Computed values

Task: estimate the r²SCAN+U result for triclinic PdV2O6 in #2 (temperature: 300).
Answer: κph ∥ c (300 K, BTE, r2SCAN with Hubbard U) 7.34 W/m·K